crystal	space group	method	remark	density of states within about 0.2 eV of the Fermi energy [states/eV per atom]
AuSb4	I41/a	GGA-PBEsol	doubtful: it relaxed to a cell whose proportions differ from the given one's by over 8%	0.434